hybrid DFT (HSE06) gives In$_3$VO$_7$ (space group R3m, rhombohedral) ((0001) in-plane biaxial strain of -1%) a calculated smallest direct gap of 4.390 eV, an energy relative to the unstrained cell of 1.007 meV/atom and a mean in-plane stress, positive in tension of -0.879 GPa.
hybrid DFT (HSE06) gives In$_2$Al$_5$As$_4$P$_3$ (space group R3m, rhombohedral) a calculated smallest direct gap of 1.872 eV.
B3LYP gives Mg2SnCdSe4 (space group C2/m) (+1.5% biaxial strain in the (010) plane) a calculated smallest direct gap of 2.532 eV.
optB88-vdW predicts that monoclinic benzene (C6H6) (space group P21/c) (-3% biaxial strain in the (001) plane) has a calculated smallest direct gap of 4.457 eV.
evGW0@r2SCAN predicts that Cs2SnCl3Br (space group I4mm) has a calculated smallest direct gap of 3.022 eV.
DD-RSH-CAM+SOC gives La2Si2O7 (space group P21) a calculated smallest direct gap of 6.646 eV.
r2SCAN0 gives Rb$_2$SiH$_6$ (space group Fm$\bar{3}$m, cubic) ((111) in-plane biaxial strain of -3%) a calculated smallest direct gap of 4.680 eV, an energy relative to the unstrained cell of 3.754 meV/atom and a mean in-plane stress, positive in tension of -1.333 GPa.
DFT (r2SCAN) gives RbCaSbCl$_6$ (space group P312, trigonal) a calculated smallest direct gap of 3.877 eV.
HSE06+D3(BJ) gives InAlTeSe$_2$ (space group Cm, monoclinic) a calculated smallest direct gap of 1.036 eV and a hole mass (harmonic mean over directions) of 0.582 m_e.
rev-vdW-DF2 gives C$_3$H$_{12}$GaN (space group R3m, rhombohedral) a calculated smallest direct gap of 5.583 eV.
hybrid DFT (HSE06) gives wurtzite-derived Zn$_2$PN$_3$ ((001) in-plane biaxial strain of +1%) a calculated smallest direct gap of 4.927 eV, an energy relative to the unstrained cell of 2.610 meV/atom and a mean in-plane stress, positive in tension of 3.890 GPa.
DFT (r2SCAN) gives Ag5HCl4 (space group I4/mmm) a calculated smallest direct gap of 1.546 eV.